DFT results

Within DFT (PBEsol), CoRu2Ni (space group P-6m2, No. 187) (on the lattice of MoRu2Co) is found to have a D(E) averaged from about 0.2 eV below to about 0.2 eV above E_F of 1.202 states/eV per atom, a mean Fermi speed of 3.113 10⁵ m/s, a spin polarisation of the electronic states near the Fermi level of 12.63 %, a maximum atom-resolved spin moment of 1.221 μ_B, a directionally averaged bare plasma frequency of 5.669 eV and a Drude plasma frequency for light polarized in the basal plane of 6.375 eV.
Within Stillinger-Weber (force field), Cd3SeTe2 (space group Imm2, No. 44) is found to have a volume per atom of 31.8 Å³/atom.
Within RPBE+D3, AlBNP (space group P-6m2, No. 187) (+2% uniaxial strain along [11-20]) is found to have a volume per atom of 14.7 Å³/atom.
Mo3W (space group P4/mmm, No. 123) was studied in DFT (PBEsol), where its bulk modulus B equals 292 GPa.